Simulation summary

compound & symmetry & theory & theoretical direct gap Eg,dir [eV] \\
\hline
RbLiWO4 & P31c & RS-DDH & 8.069 \\